First-principles data

1. CuAu-ordered copper aluminium disulphide: r2SCAN + spin-orbit coupling valence spin splitting 0.00 meV, valence spin splitting coefficient α 0.07 eV Å, conduction spin splitting 0.00 meV
2. AlTlGeO4 (space group P31c, trigonal): r2SCAN + spin-orbit coupling valence spin splitting 0.00 meV, conduction spin splitting 0.00 meV, conduction spin splitting coefficient α 0.08 eV Å
3. RbS2 (space group I-42d): r2SCAN + spin-orbit coupling valence spin splitting 0.00 meV, conduction spin splitting 0.00 meV
4. Al2SrSb2O7 (space group R32, rhombohedral): r2SCAN + spin-orbit coupling valence spin splitting 0.00 meV, conduction spin splitting 6 meV
5. indium(I) fluoride (InF) (space group P6_3/m, hexagonal): r2SCAN + spin-orbit coupling valence spin splitting 0.00 meV, valence spin splitting coefficient α 0.00 eV Å, conduction spin splitting 0.00 meV, conduction spin splitting coefficient α 0.00 eV Å
6. LuRb3Sb2O6 (space group P-3m1, trigonal): r2SCAN + spin-orbit coupling valence spin splitting 0.00 meV, valence spin splitting coefficient α 0.00 eV Å, conduction spin splitting 0.00 meV, conduction spin splitting coefficient α 0.00 eV Å
7. BeTe (space group R-3m): r2SCAN + spin-orbit coupling valence spin splitting 0.00 meV, valence spin splitting coefficient α 0.00 eV Å, conduction spin splitting 0.00 meV, conduction spin splitting coefficient α 0.00 eV Å
8. InRbBr6 (space group P1, triclinic): r2SCAN + spin-orbit coupling valence spin splitting 82 meV, valence spin splitting coefficient α 0.67 eV Å, conduction spin splitting 7 meV
9. SrVO3Cl (space group Pnma): r2SCAN + spin-orbit coupling valence spin splitting 0.00 meV, valence spin splitting coefficient α 0.00 eV Å, conduction spin splitting 0.00 meV, conduction spin splitting coefficient α 0.00 eV Å
10. K8O3Br2 (space group C2/m, monoclinic): r2SCAN + spin-orbit coupling valence spin splitting 0.00 meV, valence spin splitting coefficient α 0.00 eV Å, conduction spin splitting 0.00 meV, conduction spin splitting coefficient α 0.00 eV Å
11. CaH3SBr3 (space group Cm): r2SCAN + spin-orbit coupling valence spin splitting 5 meV, valence spin splitting coefficient α 0.12 eV Å, conduction spin splitting 0.00 meV
12. Pb3BaBr4F4 (space group P4mm, tetragonal): r2SCAN + spin-orbit coupling valence spin splitting 17 meV, valence spin splitting coefficient α 0.15 eV Å, conduction spin splitting 0.00 meV, conduction spin splitting coefficient α 0.14 eV Å
13. ordered Mg0.5Zn0.5Te (space group Pmc2_1, orthorhombic): r2SCAN + spin-orbit coupling valence spin splitting 0.00 meV, valence spin splitting coefficient α 0.06 eV Å, conduction spin splitting 0.00 meV, conduction spin splitting coefficient α 0.18 eV Å
14. alpha-cristobalite BeF2 (space group P41212): r2SCAN + spin-orbit coupling valence spin splitting 0.00 meV, conduction spin splitting 0.00 meV
15. KLuGeS3 (space group P21/m): r2SCAN + spin-orbit coupling valence spin splitting 0.00 meV, valence spin splitting coefficient α 0.00 eV Å, conduction spin splitting 0.00 meV, conduction spin splitting coefficient α 0.00 eV Å
16. SnBaBr6 (space group C2/m, monoclinic): r2SCAN + spin-orbit coupling valence spin splitting 0.00 meV, valence spin splitting coefficient α 0.00 eV Å, conduction spin splitting 0.00 meV, conduction spin splitting coefficient α 0.00 eV Å
17. Hg2Ge2AsP3 (space group C2, monoclinic): r2SCAN + spin-orbit coupling valence spin splitting 10 meV, valence spin splitting coefficient α 2.1 eV Å, conduction spin splitting 11 meV, conduction spin splitting coefficient α 2.1 eV Å
18. Rb2LiSrBr5 (space group Cmc21): r2SCAN + spin-orbit coupling valence spin splitting 0.00 meV, valence spin splitting coefficient α 0.10 eV Å, conduction spin splitting 0.00 meV
19. GeP2S6 (space group R3, rhombohedral): r2SCAN + spin-orbit coupling valence spin splitting 8 meV, conduction spin splitting 0.00 meV
20. PaRbOSe2 (space group P2_1/m, monoclinic): r2SCAN + spin-orbit coupling valence spin splitting 0.00 meV, valence spin splitting coefficient α 0.00 eV Å, conduction spin splitting 0.00 meV, conduction spin splitting coefficient α 0.00 eV Å
21. Mo3Mg2Tl2O12 (space group P2_13, cubic): r2SCAN + spin-orbit coupling valence spin splitting 0.00 meV, conduction spin splitting 9 meV, conduction spin splitting coefficient α 0.10 eV Å
22. C5H6AgN3O2 (space group Fdd2, orthorhombic): r2SCAN + spin-orbit coupling valence spin splitting 1 meV, conduction spin splitting 0.00 meV
23. MgSrBaP2 (space group Cmc2_1, orthorhombic): r2SCAN + spin-orbit coupling valence spin splitting 27 meV, valence spin splitting coefficient α 0.56 eV Å, conduction spin splitting 0.00 meV
24. Li3InB2O6 (space group P2_1/c, monoclinic): r2SCAN + spin-orbit coupling valence spin splitting 0.00 meV, valence spin splitting coefficient α 0.00 eV Å, conduction spin splitting 0.00 meV, conduction spin splitting coefficient α 0.00 eV Å